Calculated properties

amorphous In-Ga oxide (In:Ga = 2:1), O atom (bonded to 1 In and 2 Ga at 1.80 to 2.16 Å), defect-free, quenched sample 5
functional: r²SCAN
remark: such values missed their lab check; a learned potential made the glass
nuclear quadrupole coupling constant C_Q of ¹⁷O: 5.27 MHz
EFG asymmetry parameter η: 0.59

amorphous In-Ga-Zn oxide (In:Ga:Zn = 3:2:1), O atom (bonded to 2 In, 1 Ga and 1 Zn; 3.40 Å from the defect) at an O vacancy with one H 2.4 Å away (charge -1; as H on metal; the missing O was bonded to 1 In, 1 Ga and 2 Zn; the metals nearest to the vacant site are In at 1.7 Å, In at 1.9 Å, Ga at 2.5 Å, In at 2.5 Å and In at 3.4 Å)
functional: r²SCAN
remark: such values missed their lab check; a learned potential made the glass; it may ionize in a larger cell; metals trap two of the electrons, and in HSE06 such forms are almost never as stable as charge +1
nuclear quadrupole coupling constant C_Q of ¹⁷O: 2.22 MHz
EFG asymmetry parameter η: 0.76

amorphous 2:3:1 indium-gallium-zinc oxide, O atom (bonded to 1 In and 2 Ga; 3.48 Å from the defect) at interstitial H (charge -1; as a hydroxyl; nearest metals Ga at 2.3 Å, Zn at 2.5 Å, In at 2.6 Å, Ga at 3.1 Å and In at 3.1 Å)
functional: HSE06 on r²SCAN geometries
remark: such values missed their lab check; a learned potential made the glass; metals trap two of the electrons, and in HSE06 such forms are almost never as stable as charge +1; includes a lasting rearrangement of the glass
nuclear quadrupole coupling constant C_Q of ¹⁷O: 5.39 MHz

amorphous gallium-zinc oxide (5:1 Ga:Zn), O atom (bonded to 3 Ga and 1 Zn; to 3 Ga without the defect; 2.77 Å from the defect) at an O vacancy with one H 2.9 Å away (charge -1; as H on metal; the missing O was bonded to 3 Ga; the metals nearest to the vacant site are Ga at 1.5 Å, Ga at 1.6 Å, Ga at 2.1 Å, Ga at 3.1 Å and Ga at 3.5 Å)
functional: HSE06 on r²SCAN geometries
remark: such values missed their lab check; a learned potential made the glass; metals trap two of the electrons
nuclear quadrupole coupling constant C_Q of ¹⁷O: 4.74 MHz

amorphous 2:1:3 indium-gallium-zinc oxide, O atom (bonded to 2 In and 2 Zn; 2.44 Å from the defect) at an O vacancy with one H 2.6 Å away (charge -1; as H on metal; the missing O was bonded to 3 In and 1 Zn; the metals nearest to the vacant site are In at 1.8 Å, Zn at 2.3 Å, In at 2.3 Å, In at 2.6 Å and Zn at 2.8 Å)
functional: HSE06 on r²SCAN geometries
remark: such values missed their lab check; a learned potential made the glass; it may ionize in a larger cell; metals trap two of the electrons, and in HSE06 such forms are almost never as stable as charge +1
nuclear quadrupole coupling constant C_Q of ¹⁷O: 3.03 MHz

non-crystalline In2O3, O atom (bonded to 4 In; 3.01 Å from the defect) at an O vacancy with one H 3.3 Å away (charge -1; as H on metal; the missing O was bonded to 3 In; the metals nearest to the vacant site are In at 1.4 Å, In at 1.9 Å, In at 2.3 Å, In at 3.1 Å and In at 3.8 Å)
functional: LAK on r²SCAN geometries
remark: such values missed their lab check; a learned potential made the glass; metals trap two of the electrons, and in HSE06 such forms are almost never as stable as charge +1
nuclear quadrupole coupling constant C_Q of ¹⁷O: -1.02 MHz

non-crystalline InGaZnO4, O atom (bonded to 1 In, 1 Ga and 1 Zn; 2.80 Å from the defect) at an O vacancy with one H 2.6 Å away (charge -1; as H on metal; the missing O was bonded to 1 In, 1 Ga and 1 Zn; the metals nearest to the vacant site are In at 1.5 Å, Ga at 1.6 Å, Ga at 2.6 Å, Ga at 3.5 Å and Ga at 3.6 Å)
functional: LAK on r²SCAN geometries
remark: such values missed their lab check; a learned potential made the glass; the structure isn't a minimum in HSE06; metals trap two of the electrons, and in HSE06 such forms are almost never as stable as charge +1; the sign means little, as η is near 1
nuclear quadrupole coupling constant C_Q of ¹⁷O: 3.82 MHz

amorphous In-Zn oxide (In:Zn = 2:1), O atom (bonded to 3 In and 1 Zn; 2.84 Å from the defect) at interstitial H (charge -1; as H on metal; nearest metals In at 1.9 Å, In at 2.0 Å, Zn at 2.9 Å, In at 3.1 Å and In at 3.1 Å)
functional: HSE06 on r²SCAN geometries
remark: such values missed their lab check; a learned potential made the glass; usually not the lowest form at this charge
nuclear quadrupole coupling constant C_Q of ¹⁷O: -3.47 MHz

amorphous 1:4:1 indium-gallium-zinc oxide, O atom (bonded to 3 Ga; 2.81 Å from the defect) at an O vacancy with one H 2.6 Å away (charge -1; as H on metal; the missing O was bonded to 1 In and 2 Ga; the metals nearest to the vacant site are Ga at 1.4 Å, In at 1.9 Å, Ga at 2.1 Å, Zn at 3.1 Å and Ga at 3.4 Å)
functional: r²SCAN
remark: such values missed their lab check; a learned potential made the glass; metals trap two of the electrons, and in HSE06 such forms are almost never as stable as charge +1
nuclear quadrupole coupling constant C_Q of ¹⁷O: 4.22 MHz
EFG asymmetry parameter η: 0.58

amorphous 1:1:2 indium-gallium-zinc oxide, O atom (bonded to 1 In, 1 Ga and 1 Zn; 2.67 Å from the defect) at an O vacancy with one H 2.2 Å away (charge -1; as H on metal; the missing O was bonded to 2 Ga and 1 Zn; the metals nearest to the vacant site are Ga at 1.6 Å, Zn at 1.7 Å, Ga at 2.7 Å, Zn at 3.1 Å and Zn at 3.2 Å)
functional: r²SCAN
remark: such values missed their lab check; a learned potential made the glass; metals trap two of the electrons, and in HSE06 such forms are almost never as stable as charge +1; includes a lasting rearrangement of the glass
nuclear quadrupole coupling constant C_Q of ¹⁷O: 4.17 MHz
EFG asymmetry parameter η: 0.61

amorphous indium-gallium oxide (1:5 In:Ga), O atom (neighbours Ga at 1.87 Å (which has 3 O), Ga at 1.89 Å (5 O), In at 2.03 Å (5 O); 2.7 Å from the defect) at an O vacancy holding two H (charge 0; as two H on metals; the missing O was bonded to 3 Ga; nearest metals Ga at 1.9 Å, Ga at 1.9 Å, Ga at 2.1 Å, Ga at 3.1 Å and Ga at 3.6 Å)
functional: HSE06 on r²SCAN geometries
remark: such values missed their lab check; a learned potential made the glass
nuclear quadrupole coupling constant C_Q of ¹⁷O: 5.02 MHz
EFG asymmetry parameter η: 0.82

amorphous gallium-zinc oxide (1:2 Ga:Zn), O atom (bonded to 1 Ga and 3 Zn at 1.81 to 2.10 Å), pristine, quenched model 3
functional: HSE06 on r²SCAN geometries
remark: such values missed their lab check; a learned potential made the glass
nuclear quadrupole coupling constant C_Q of ¹⁷O: 3.43 MHz

amorphous indium-gallium oxide (1:2 In:Ga), O atom (bonded to 3 Ga; 3.16 Å from the defect) at interstitial H (charge +1; as a hydroxyl; nearest metals Ga at 2.5 Å, Ga at 2.7 Å, Ga at 2.7 Å, In at 2.7 Å and Ga at 3.3 Å)
functional: r²SCAN
remark: such values missed their lab check; a learned potential made the glass
nuclear quadrupole coupling constant C_Q of ¹⁷O: 6.48 MHz
EFG asymmetry parameter η: 0.24

non-crystalline Ga2O3, O atom (bonded to 3 Ga; 3.10 Å from the defect) at an O vacancy holding one H (charge +1; as H on metal; the missing O was bonded to 3 Ga; nearest metals Ga at 1.9 Å, Ga at 1.9 Å, Ga at 2.2 Å, Ga at 3.2 Å and Ga at 3.4 Å)
functional: r²SCAN
remark: such values missed their lab check; a learned potential made the glass
nuclear quadrupole coupling constant C_Q of ¹⁷O: 5.13 MHz
EFG asymmetry parameter η: 0.13

amorphous indium-gallium oxide (1:1 In:Ga), O atom (bonded to 2 In and 2 Ga; 3.66 Å from the defect) at an O vacancy holding one H (charge +1; as H on metal; the missing O was bonded to 2 In and 2 Ga; nearest metals Ga at 1.6 Å, In at 2.2 Å, In at 2.3 Å, Ga at 2.6 Å and Ga at 3.6 Å)
functional: HSE06 on r²SCAN geometries
remark: such values missed their lab check; a learned potential made the glass
nuclear quadrupole coupling constant C_Q of ¹⁷O: -2.37 MHz

amorphous gallium-zinc oxide (2:1 Ga:Zn), O atom (bonded to 2 Ga and 1 Zn; 3.70 Å from the defect) at interstitial H (charge -1; as a hydroxyl; nearest metals Ga at 2.2 Å, Ga at 2.2 Å, Zn at 2.4 Å, Ga at 2.9 Å and Ga at 3.1 Å)
functional: r²SCAN
remark: such values missed their lab check; a learned potential made the glass; metals trap two of the electrons
nuclear quadrupole coupling constant C_Q of ¹⁷O: 5.18 MHz
EFG asymmetry parameter η: 0.48

amorphous 1:2:1 indium-gallium-zinc oxide, O atom (bonded to 3 Ga at 1.89 to 1.92 Å), pristine, quenched model 5
functional: HSE06 on r²SCAN geometries
remark: such values missed their lab check; a learned potential made the glass
nuclear quadrupole coupling constant C_Q of ¹⁷O: 6.03 MHz

amorphous 1:1:4 indium-gallium-zinc oxide, O atom (bonded to 1 Ga and 2 Zn at 1.79 to 1.95 Å), pristine, quenched model 6
functional: r²SCAN
remark: such values missed their lab check; a learned potential made the glass
nuclear quadrupole coupling constant C_Q of ¹⁷O: 4.80 MHz
EFG asymmetry parameter η: 0.63

amorphous 5:1:6 indium-gallium-zinc oxide, O atom (bonded to 1 Ga and 3 Zn at 1.91 to 2.05 Å), pristine, quenched model 7
functional: HSE06 on r²SCAN geometries
remark: such values missed their lab check; a learned potential made the glass
nuclear quadrupole coupling constant C_Q of ¹⁷O: 2.63 MHz

amorphous 5:1:3 indium-gallium-zinc oxide, O atom (bonded to 4 In; 2.97 Å from the defect) at interstitial H (charge +1; as a hydroxyl; nearest metals Zn at 2.6 Å, In at 2.6 Å, In at 2.7 Å, In at 2.7 Å and In at 2.8 Å)
functional: HSE06 on r²SCAN geometries
remark: such values missed their lab check; a learned potential made the glass
nuclear quadrupole coupling constant C_Q of ¹⁷O: 1.83 MHz

amorphous In-Zn oxide (In:Zn = 5:1), O atom (bonded to 3 In and 1 Zn; 3.78 Å from the defect) at an O vacancy (charge 0; the missing O was bonded to 2 In and 1 Zn; nearest metals In at 1.2 Å, In at 2.1 Å, Zn at 2.2 Å, Zn at 3.1 Å and In at 3.4 Å)
functional: HSE06 on r²SCAN geometries
remark: such values missed their lab check; a learned potential made the glass; the sign means little, as η is near 1
nuclear quadrupole coupling constant C_Q of ¹⁷O: -3.27 MHz

amorphous indium-zinc oxide (1:2 In:Zn), O atom (bonded to 2 In and 2 Zn; to 2 In and 3 Zn without the defect; 2.90 Å from the defect) at interstitial H (charge +1; as a hydroxyl; nearest metals Zn at 2.5 Å, Zn at 2.6 Å, Zn at 2.6 Å, Zn at 2.7 Å and Zn at 2.9 Å)
functional: r²SCAN
remark: such values missed their lab check; a learned potential made the glass
nuclear quadrupole coupling constant C_Q of ¹⁷O: -2.20 MHz
EFG asymmetry parameter η: 0.53

amorphous gallium-zinc oxide (1:5 Ga:Zn), O atom (bonded to 4 Zn; 3.39 Å from the defect) at an O vacancy holding one H (charge -1; as H on metal; the missing O was bonded to 4 Zn; nearest metals Zn at 1.9 Å, Zn at 2.0 Å, Zn at 2.1 Å, Zn at 2.2 Å and Zn at 3.4 Å)
functional: r²SCAN
remark: such values missed their lab check; a learned potential made the glass; it may ionize in a larger cell; metals trap two of the electrons, and in HSE06 such forms are almost never as stable as charge +1; the sign means little, as η is near 1
nuclear quadrupole coupling constant C_Q of ¹⁷O: 2.21 MHz
EFG asymmetry parameter η: 0.99

amorphous 10:1:1 indium-gallium-zinc oxide, O atom (bonded to 3 In; 2.75 Å from the defect) at interstitial H (charge -1; as a hydroxyl; nearest metals In at 2.7 Å, In at 2.8 Å, Zn at 2.9 Å, In at 3.2 Å and In at 3.3 Å)
functional: r²SCAN
remark: such values missed their lab check; a learned potential made the glass; it may ionize in a larger cell; metals trap two of the electrons, and in HSE06 such forms are almost never as stable as charge +1
nuclear quadrupole coupling constant C_Q of ¹⁷O: 4.09 MHz
EFG asymmetry parameter η: 0.56